Calculated properties

r²SCAN run on SrThCl₆(101̄0) surface (space group R3̄), 9.8 Å thick film (remark: doubtful: it includes the strain energy of another functional's geometry) finished: surface energy = 0.31 J/m2
r²SCAN run on BaPbHgO₂Br₂(010) surface (space group Cm), 10.3 Å thick film finished: surface energy = 0.36 J/m2
r2SCAN+rVV10 run on Cr₂TaNbC₄(112̄0) surface (space group R3̄m), 4.6 Å thick film (remark: doubtful: it includes the strain energy of another functional's geometry) finished: surface energy = 3.78 J/m2
BLYP run on W₂CoPt(100) surface (space group I4/mmm), 9.4 Å thick film (remark: doubtful: it includes the strain energy of another functional's geometry) finished: surface energy = 2.17 J/m2
GGA-PBEsol run on Ru2Si (space group C2/m), (001) surface, 10.8 Å film finished: surface energy = 2.82 J/m2
MS0 run on ScHfP₂(101̄0) surface (space group R3̄m), 5.3 Å thick film (remark: doubtful: it includes the strain energy of another functional's geometry) finished: surface energy = 1.98 J/m2
PET-OMAD-S (machine-learned potential) run on TaTi2Si3 (space group P2/m), (100) surface, 8.4 Å film finished: surface energy = 1.87 J/m2
r2SCAN+SOC run on TaSn2 (space group P6222), (0001) surface, 7.4 Å film (remark: doubtful: it includes the strain energy of another functional's geometry) finished: surface energy = 1.30 J/m2
MACE-MPA-0+D3(BJ) (machine-learned potential) run on Sr₃Al₂Ge₄(110) surface (space group C2/m), 15.8 Å thick film finished: surface energy = 0.90 J/m2
r2SCAN+SOC run on PbCd2ZnSe4 (space group Cm), (010) surface, 4.2 Å film (remark: doubtful: it includes the strain energy of another functional's geometry) finished: surface energy = 0.20 J/m2
r²SCAN run on Mg₄IrCu₂(0001) surface (space group R3̄m), 21.1 Å thick film finished: surface energy = 0.90 J/m2
GGA-PBEsol run on MnP-type palladium monogermanide(110) surface (space group Pnma), 4.5 Å thick film finished: surface energy = 1.35 J/m2
r²SCAN run on La₂Rh₂In(100) surface (space group P4/mbm), 7.6 Å thick film finished: surface energy = 0.96 J/m2
rev-vdW-DF2 run on Zr8Au (space group I4/mmm), (101) surface, 11.6 Å film (remark: doubtful: it includes the strain energy of another functional's geometry) finished: surface energy = 1.84 J/m2
r²SCAN run on ZnNbF₆(112̄0) surface (space group P312), 7.5 Å thick film finished: surface energy = 0.83 J/m2
r2SCAN+SOC run on CaLa₂Ru(100) surface (space group C2/m), 12.6 Å thick film (remark: doubtful: it includes the strain energy of another functional's geometry) finished: surface energy = 0.44 J/m2